{"formula": "reaction Mo(CH2CHCH2)Cp(CO)2* → Mo(cyclo[CCHCHCHCH])(CH2CHCH2)(CO)2* + H* on Mo(110) precovered with 4.6 O per nm²", "case": "A = 1.75 nm²", "xc": "r2SCAN+rVV10//rev-vdW-DF2", "remark": "the same calculation in rev-vdW-DF2 missed its lab check on clean surfaces' barriers; the barrier may be too high, as the path starts above the reactants' lowest state; any barrier to entering the layer is left out", "energy of the transition state relative to the gas-phase reactant [eV]": -3.86}
{"formula": "dissociation of Si₂H₆* into SiH₃SiH₂* and H* on the Si-terminated C54 TiSi₂(111) surface precovered with 5.9 I atoms/nm²", "case": "A = 1.36 nm²", "xc": "r2SCAN+rVV10//rev-vdW-DF2", "remark": "the same calculation in rev-vdW-DF2 missed its lab check on clean surfaces' barriers; the layer has a lower arrangement that the search missed; the surface itself rearranges; the layer rearranges into a higher form than its reference, and a lower one may exist; any barrier to entering the layer is left out", "energy of the transition state relative to the gas-phase reactant [eV]": 0.31}